Simulation summary

r2SCAN+rVV10 gives CaLa2InO in P4/mmm an unscreened plasma frequency of 2.96 eV, a Fermi velocity vF (rms) of 4.18 ×10⁵ m/s, an electrical resistivity times electron MFP of 25.1 ×10⁻¹⁶ Ω m², a minimum unscreened plasma frequency of 2.41 eV, a maximum plasma frequency of 3.19 eV and a resistivity–mean free path product along the best axis of 22.1 ×10⁻¹⁶ Ω m².
r2SCAN meta-GGA predicts that monoclinic Ta2CrMn8Al in #8 has a ΔEf of 0.0 eV atom⁻¹.
r2SCAN+rVV10 gives triclinic C18H14N2O2 in #2 a density of states effective mass for electrons of 6.8 m_0, an effective density of states in the conduction band at 300 K of 4.4e+20 cm^-3, an energy separation to the next conduction band of 0.00 eV, a hole effective mass of 10 m_0, a mdh* of 6.5 m_0 and an effective density of states in the valence band at 300 K of 4.2e+20 cm^-3.
r2SCAN shifted to the HSE06 gap gives triclinic Sr2Zn7F18 in #2 a static index of refraction (electronic only) of 1.50, an optical dielectric constant of 2.26, a 589 nm refractive index of 1.51, a birefringence Δn at long wavelengths of 0.011, a birefringence at 589 nm of 0.011 and an Abbe number (νd) of 93.
r2SCAN meta-GGA predicts that Pd3Au2Sn in Cmmm has an imaginary part of the interband dielectric function at 0.5 eV of 69, an imaginary part of the interband dielectric function at 0.75 eV of 41, an imaginary part of the interband dielectric function at 1 eV of 26, an imaginary part of the interband dielectric function at 1.25 eV of 22, an imaginary part of the interband dielectric function at 1.5 eV of 19 and an imaginary part of the interband dielectric function at 2 eV of 14.
r2SCAN meta-GGA predicts that rhombohedral Rb6Au3O in #148 has a ΔEf of -0.5 eV atom⁻¹.
r2SCAN meta-GGA gives orthorhombic LaNi2AsN in #63 a reflectivity for light of wavelength 450 nm of 39 %, a reflectivity for light of wavelength 550 nm of 40 %, a reflectivity for light of wavelength 633 nm of 46 % and a reflectivity for light of wavelength 650 nm of 47 %.
r2SCAN+U predicts that tetragonal Mn2VF6 in #136 has a shear modulus G of 30.0 GPa, a Young's modulus of elasticity of 81.8 GPa, a transverse contraction ratio of 0.36, a density of 3.91 g/cm3, a bulk modulus of 96.2 GPa and a universal anisotropic index of 3.1.
r2SCAN meta-GGA gives orthorhombic Ca3SiP4 in #62 a C11 of 99.2 GPa, a C12 of 41.5 GPa, a C13 of 19.2 GPa, a C22 of 114 GPa, a C23 of 33.7 GPa and a C33 of 93.2 GPa.
r2SCAN+rVV10 gives orthorhombic Tm5Sb3 in #62 an average Bader volume per Tm atom of 19.0 Å³ and an average Bader volume per Sb atom of 38.0 Å³.
r2SCAN meta-GGA predicts that CaBi2UO8 in Cmmm has a DOS at the Fermi level (SOC included) of 0.15 per eV per atom.
HSE06 hybrid DFT gives orthorhombic Na5BiSe4 in #71 a calculated energy gap of 1.9 eV.
r2SCAN meta-GGA predicts that triclinic KHTeO3 in #2 has an E_above_hull of 9 meV per atom, a cohesive energy of the solid of 3.70 eV atom⁻¹, a density of 3.57 g/cm3 and a ΔHf (incl. SOC) of -1.358 eV atom⁻¹.
r2SCAN meta-GGA predicts that monoclinic La8RhGa2 in #12 has a C44 of 21.3 GPa, a C55 of 8.4 GPa, a C66 of 21.6 GPa, a C15 of -1.9 GPa, a C25 of 1.3 GPa and a C35 of -5.9 GPa.
r2SCAN meta-GGA predicts that cubic Ag7As in #225 has an imaginary part of the interband dielectric function at 0.5 eV of 53, an imaginary part of the interband dielectric function at 0.75 eV of 72, an imaginary part of the interband dielectric function at 1 eV of 53, an imaginary part of the interband dielectric function at 1.25 eV of 34, an imaginary part of the interband dielectric function at 1.5 eV of 24 and an imaginary part of the interband dielectric function at 2 eV of 12.
r2SCAN meta-GGA predicts that HfPd2Zn2 in C2/c has an average Bader volume per Hf atom of 13.3 Å³, an average Bader volume per Pd atom of 18.4 Å³ and an average Bader volume per Zn atom of 13.7 Å³.
r2SCAN meta-GGA gives Ca6Ge2O in P21/c a shear modulus G of 30.3 GPa, a Young's modulus of elasticity of 70.9 GPa, a transverse contraction ratio of 0.17, a density of 2.96 g/cm3, a bulk modulus of 34.3 GPa and a universal anisotropic index of 0.42.
r2SCAN+rVV10 predicts that the 155Gd Mössbauer parameters of hexagonal CsRbGd2S4 in #187 has a Gd Mössbauer isomer shift with respect to a source in SmPd3 of 0.51 mm/s, an e²qQ for Gd of 2.29 mm/s, an electric field gradient (EFG) Vzz at gadolinium nuclei of 5.20 ×10²¹ V/m² and an asymmetry parameter of the electric field gradient at Gd of 0.01.
r2SCAN meta-GGA predicts that CuInF6 in R-3 has a band gap pressure coefficient of 26.4 meV/GPa, a calculated change in band gap per unit volumetric strain of -0.92 eV, a calculated derivative of the smallest direct gap with respect to ln V of -1.42 eV, a fractional change in magnetic moment per fractional change in volume of -0.08 and a bulk modulus of 34.8 GPa.
r2SCAN meta-GGA predicts that cubic YMgNiZn in #216 has a λ_dip (reflectance) of 430 nm and a reflectivity at the bottom of the spectral dip of 31 %.
r2SCAN+U gives orthorhombic perovskite KMnF3 in #62 a potassium 3p occupation number per atom of 6.0, a band center ε_3p − E_VBM of occupied K states of -12.36 eV, a manganese 3d occupation number per atom of 5.2, a band center ε_3d − E_VBM of occupied Mn states of -1.56 eV, a fluorine 2p occupation number per atom of 5.8 and a band center ε_2p − E_VBM of occupied F states of -4.09 eV.
r2SCAN meta-GGA gives tetragonal Hf4CoSi in #124 a calculated energy gap of 0.0 eV.
r2SCAN meta-GGA gives rhombohedral Sc4RhCu2In in #166 an electric field gradient (EFG) Vzz at indium nuclei of -4.32 ×10²¹ V/m², an asymmetry parameter of the electric field gradient at In of 0.00, a magnitude of the In quadrupole coupling constant of 80.6 MHz and a maximum indium nuclear quadrupole resonance (NQR) frequency of 13.4 MHz.
r2SCAN meta-GGA gives rhombohedral Sr3CaZn8 in #160 an unscreened plasma frequency of 4.96 eV, a Fermi velocity vF (rms) of 5.82 ×10⁵ m/s, an electrical resistivity times electron MFP of 12.6 ×10⁻¹⁶ Ω m², a minimum unscreened plasma frequency of 4.86 eV, a maximum plasma frequency of 5.01 eV and a resistivity–mean free path product along the best axis of 12.3 ×10⁻¹⁶ Ω m².